Simulation summary

When an Al vacancy near the SiO2/Al0.25Ga0.75N interface, polar faces of Al0.25Ga0.75N (distance into Al0.25Ga0.75N from interface 1 of 3.1 Å, interface 1 being the metal-polar (0001) face of Al0.25Ga0.75N against SiO2, neighbours 4 N) is calculated with HSE (remark: one site in one model; includes a wider rearrangement of the stack; not converged with the cell's size; this method missed its lab check), the effective correlation energy U (charge -2) is 0.27 eV.